First-principles data

r2SCAN+rVV10 run on ferroelectric o-phase (Pca21) Hf0.5Zr0.5O2 (001) layer between two grounded N-terminated TiN (111) contacts, 8 cation planes thick, ordered alloy, rock-salt TiN strained to fit the film, abrupt single-domain model, polarization counted from cubic fluorite, with 1/2 O added and 1/2 H added for each outermost cation at its top interface, polarized away from the top interface, at the interface that the polarization points away from (remark: not checked against measurements; an electrode reconstructed; the film reconstructed here) finished: areal density of O-H bonds = 1.3 per nm², shortest length of O-H bonds = 0.98 Å, mean length of O-H bonds = 0.98 Å